Calculated properties

Task: estimate the ωB97M(2)//PBE0-D3(BJ) result for the gas-phase reaction CuCp(py) → CuCp + pyridine (py: pyridine) (remark: this method missed its lab check).
Answer: bond dissociation enthalpy (BDE) at 298 K 179.3 kJ/mol

Q: What does ωB97M-V//PBE0-D3(BJ) give for the gas-phase reaction Mg(SMe)2 → Mg(SMe) + SMe (remark: not checked against measurements)?
A: The bond dissociation enthalpy (BDE) at 298 K is 312.5 kJ/mol, the ΔGr at 298 K and 1 bar is 268 kJ/mol, the ΔGr at 500 K and 1 bar is 234 kJ/mol and the ΔGr at 700 K and 1 bar is 200 kJ/mol.

Q: What does PBE0-D3(BJ) give for the gas-phase reaction W(NtBu)2(NEtMe)2 → W(NtBu)2(NEtMe) + NEtMe (remark: not checked against measurements)?
A: The bond dissociation enthalpy (BDE) at 298 K is 344.0 kJ/mol and the reaction entropy at 298 K and 1 bar is 209 J/(mol K).

Q: What does ωB97M-V//PBE0-D3(BJ) give for the gas-phase reaction Fe(guan)2 → Fe(guan) + guan (guan: N,N'-diisopropyl-2-dimethylamidoguanidinato) (remark: not checked against measurements; a ground state's spin is unsure)?
A: The bond dissociation enthalpy (BDE) at 298 K is 428.8 kJ/mol, the ΔGr at 298 K and 1 bar is 363 kJ/mol, the ΔGr at 500 K and 1 bar is 316 kJ/mol and the ΔGr at 700 K and 1 bar is 269 kJ/mol.